| Formula | Symmetry | System | Functional | Remark | Result | measured |
|---|---|---|---|---|---|---|
| Bi2GeO5 | Cm | Cl_O defect (site 3 of 4), on 1 of 20 sublattice sites | GGA-PBEsol | - | substitution energy 1.89 eV | - |
| NbSn2S6 | - | 2D slab | HSE | - | density of states within about 0.4 eV of the Fermi level 0.202 states/eV per atom | - |
| Bi2Sb2S3Te3 | P2/m | 2D slab, 2L | HISS | - | computed smallest direct gap 0.688 eV | - |
| KCdCO3F | P-6c2 | Cl_O defect, on 1 of 18 sublattice sites | r²SCAN | - | substitution energy 4.47 eV | - |
| Cd2Zn2SSe3 | Amm2 | Te_Se defect (site 2 of 2), on 1 of 12 sublattice sites | DFT-LDA | doubtful: it includes the strain energy of another functional's geometry | substitution energy 0.59 eV | - |
| TaNbVO6 | Cm | - | Hartree-Fock | - | largest spin moment on one atom 2.780 μB | - |
| LaPdSn2 | Cmcm | (100) surface plane, 4.5 Å thick film | HISS | - | computed band gap 0.00 eV | - |
| Y3Rh2Sn | - | film, in (101) orientation,, ≈10-Å-thick layer, indices in the ordered crystal's lattice basis | DFT-LDA | - | density of states within about 0.2 eV of the Fermi level 0.645 states/eV per atom | - |
| Fe2TiO5 | C2/c | - | N12 | - | largest spin moment on one atom 3.489 μB | - |
| Y2PtSi | - | film, in (001) orientation,, about 7 Å thick, orientation given in the ordered crystal's axes, with lanthanum in place of the outermost yttrium | HSEsol+SOC | - | density of states within about 0.2 eV of the Fermi level 0.200 states/eV per atom | - |
| Y4InSnC2 | P-6m2 | Sn_i⁰ defect, 32-atom supercell, elemental reference states | r²SCAN+rVV10+SOC | doubtful: it includes the strain energy of another functional's geometry | formation energy -1.23 eV | - |
| Cu3In | Immm | - | r²SCAN | - | volume 13.8 Å³ per atom | - |
| K2Mg2Si2O7 | P-31m | (10-10) surface plane, 8.8 Å thick film | r²SCAN | - | ionization potential 4.35 eV | - |
| zinc-blende cadmium sulphide | - | Lu_Cd defect, on 1 of 16 sublattice sites | HSE | - | computed widest gap near the Fermi level 2.130 eV; computed gap between filled and empty levels 0.000 eV | undoped CdS (sphalerite, F-43m): band gap 2.42 eV (298 K) |
| InGa2PSb2 | Cm | (010) surface, 6.4 Å film | HSE | - | computed band gap 0.75 eV | - |
| HfTiSnS6 | Cm | 2D slab, 2L | HISS | doubtful | ionization potential 7.45 eV | - |
| TiHf2NbTe8 | P1 | Se_Te defect (site 8 of 8), on 1 of 16 sublattice sites | SCAN+rVV10 | doubtful: the cell isn't fully relaxed | substitution energy -0.80 eV | - |
| BaCu3O4 | Cmmm | Li_Cu defect (site 2 of 2), on 1 of 12 sublattice sites | r²SCAN | doubtful: the moment doesn't fit the electron count, so bands are partly filled on this k-mesh | net spin moment of the cell 2.652 μB; largest spin moment on one atom 0.547 μB | - |
| Hf3Rh2NiGa3 | P-62m | (10-10) surface plane, 18.4 Å thick film | HSE | - | computed band gap 0.00 eV | - |
| Mg2FeO4 | I41/amd | Mn_Mg defect, on 1 of 8 sublattice sites | N12-SX | - | net spin moment of the cell 21 μB; largest spin moment on one atom 4.007 μB | - |
| V5Se4 | I4/m | - | r²SCAN | - | lattice constant a 9.264 Å; lattice constant c 3.340 Å; density 6.611 g/cm³; mean distance to the nearest neighbour 2.483 Å; mean distance from Se to its 6 nearest neighbours 2.524 Å | - |
| MoMnFeAl | F-43m | (110) surface plane, 4.1 Å thick film | GGA-PBEsol | - | work function 4.87 eV | - |
| Y5ScCu4 | P4/mmm | - | PET-OMat-S (machine-learned potential) | without LO-TO splitting | highest zone-center phonon frequency 160 cm⁻¹ | - |
| HfNb2AlC2 | P63/mmc | - | PBEsol+DMFT | - | largest lasting moment of a d shell in the paramagnet 0.095 μB; largest instantaneous moment of a d shell 1.687 μB | - |
| SnCd3SSe3 | Fmm2 | - | r²SCAN | - | density of states within about 0.4 eV of the Fermi level 0.131 states/eV per atom | - |
| CaNiSi3 | I4mm | (100) surface, 8.1 Å film | HSE12s | - | density of states within about 0.2 eV of the Fermi level 0.293 states/eV per atom | - |
| Mn3Co | P4/mmm | (110) surface, 3.9 Å film | GGA-PBEsol | doubtful | density of states within about 0.2 eV of the Fermi level 0.929 states/eV per atom; spin polarisation near the Fermi level -4.67 %; largest spin moment on one atom 2.852 μB | - |
| Ta2Nb4VN7 | P-6m2 | - | GGA-PBEsol | - | shear modulus (Hill average) 235.7 GPa; Young's modulus (Hill average) 575.4 GPa; elastic constant C11 621.8 GPa; elastic constant C12 214.1 GPa; elastic constant C13 151.2 GPa | - |
| Ca5ZnIn4 | - | film, in (110) orientation,, ca. 8 Å thick, outermost indium exchanged for cadmium | GGA-PBEsol | - | work function 3.26 eV | - |
| Rh3Al4 | R-3m | (0001) surface plane, 6.7 Å thick film | MACE-MPA-0 (machine-learned potential) | - | surface energy 1.40 J/m² | - |
| Ta3W2Mo | P3m1 | (11-20) surface, 4.6 Å film | rev-vdW-DF2 | - | work function 4.94 eV | - |
| MgRuIn2 | Cmcm | - | DFT-LDA | doubtful: it includes the strain energy of another functional's geometry | formation energy -0.06 eV per atom | - |